crystal & symmetry & method & bulk modulus K [GPa] \\
\hline
tetragonal ScNi$_2$Ge$_2$ & I4/mmm & PBEsol & 136 \\
tetragonal calcium silicon nitride (CaSiN$_2$) & I-42d & PET-MAD-S 1.6 (machine-learned potential) & 143 \\
tetragonal Fr$_2$AsCl$_5$ & I4mm & PBEsol & 10 \\
HfNb3V2N6 & P3m1 & PET-OMAD-S (machine-learned potential) & 293 \\